Computed values

r²SCAN+rVV10 run on CdIn2GeAs4 (P-42m, No. 111), (100) facet finished: E_surf = 0.77 J m⁻²